DFT results

Crystal & Case & Functional & Remark & Result \\
\hline
the reaction CHCCHCH(O)CCHC* → CHCCH(O)CHCCH* + C* on Rh(100) & - & harmonic transition-state theory on optB88-vdW//rev-vdW-DF2 & the same calculation in rev-vdW-DF2 missed its lab check on barriers & base-10 logarithm of the forward reaction rate constant in s⁻¹ at 200 °C 2.8; base-10 logarithm of the forward reaction rate constant in s⁻¹ at 300 °C 4.6; base-10 logarithm of the forward reaction rate constant in s⁻¹ at 400 °C 5.9; log10 of the reverse reaction rate per site in s⁻¹ at unit coverages and 300 °C -3.4 \\
the reaction Ir(MeCp)(cod)* → Ir(MeCp)* + cod* on Ir(100) & cod: 1,5-cyclooctadiene & harmonic transition-state theory on RPBE//rev-vdW-DF2 & the path may rise further; only an estimate, as no saddle converged & base-10 logarithm of the forward reaction rate constant in s⁻¹ at 200 °C -7.5; base-10 logarithm of the forward reaction rate constant in s⁻¹ at 300 °C -3.9; base-10 logarithm of the forward reaction rate constant in s⁻¹ at 400 °C -1.3; log10 of the reverse reaction rate per site in s⁻¹ at unit coverages and 300 °C -28.3; log10 of the reaction probability per gas-surface collision at 300 °C -22.9 \\
reaction Ru(tmm)(CO)3* + O* → Ru(CH2C(CH)CH2)(CO)3* + OH* on Ru(10-15) precovered with 8.9 O per nm² & 1.69 nm² cell, tmm: trimethylenemethane & harmonic transition-state theory on r2SCAN+rVV10//rev-vdW-DF2 & the same calculation in rev-vdW-DF2 missed its lab check on clean surfaces' barriers; the layer rearranges into a higher form than its reference, and a lower one may exist; an adsorbed state may be short-lived; the layer rearranges into a lower form than its reference; the layer has a lower arrangement that the search missed; the barrier may be far too high, as the path may not begin at the reactant's lowest pose; the search may have missed a lower arrangement of the layer; may be too fast, as any rise to the separated fragments isn't counted & log10 of the forward rate constant in s⁻¹ at 200 °C, per site at unit coverages -4.8; log10 of the forward rate constant in s⁻¹ at 300 °C, per site at unit coverages -1.6; log10 of the forward rate constant in s⁻¹ at 400 °C, per site at unit coverages 0.7 \\
MoBr* dissociation to Mo* and Br* on the Mo(111) surface & - & harmonic transition-state theory on RPBE//rev-vdW-DF2 & only an estimate, as no saddle converged & base-10 logarithm of the forward reaction rate constant in s⁻¹ at 200 °C 8.0; base-10 logarithm of the forward reaction rate constant in s⁻¹ at 300 °C 8.8; base-10 logarithm of the forward reaction rate constant in s⁻¹ at 400 °C 9.3; log10 of the reverse reaction rate per site in s⁻¹ at unit coverages and 300 °C 9.6 \\